{"compound": "C16H11BrO", "space_group": "P1", "method": "rVV10", "wavenumber of the lowest-lying optical phonon at the Brillouin zone centre (negative if imaginary) [cm⁻¹]": 37.87}
{"compound": "KRbGeF₆", "space_group": "P312", "method": "PET-MAD-S 1.6 (machine-learned potential)", "wavenumber of the lowest-lying optical phonon at the Brillouin zone centre (negative if imaginary) [cm⁻¹]": -36.94}
{"compound": "Ra₂SH₂", "space_group": "I4/mmm", "method": "PET-MAD-S 1.6 (machine-learned potential)", "wavenumber of the lowest-lying optical phonon at the Brillouin zone centre (negative if imaginary) [cm⁻¹]": 50.57}
{"compound": "Ag₃Ni₄Co", "space_group": "P4mm", "method": "PET-OMat-S (machine-learned potential)", "wavenumber of the lowest-lying optical phonon at the Brillouin zone centre (negative if imaginary) [cm⁻¹]": 92.98}